Computed values

[DFT-r2SCAN] Fe3NiGa12 (space group Amm2) (remark: doubtful: it includes the strain energy of another functional's geometry): energy of mixing ΔE_mix (reference states: NiGa3 and FeGa3, both in space group P42/mnm) = -5.476 meV per atom
[DFT-r2SCAN] Pt4ZnAl3 (space group I4/mmm), (100) facet, 10.0 Å thick layer (remark: doubtful): N(E) within ~0.2 eV of EF = 0.343 states/eV per atom